DFT results

bare Cu(100), ordered monolayer of the thiol C2H6S (R-SH → RS* + ½ H2, R = ethyl), 3.94 molecules per nm², 1 per cell by r²SCAN+rVV10 on rev-vdW-DF2 geometries (remark: not checked against measurements) -> work function of the unfunctionalized surface 4.66 eV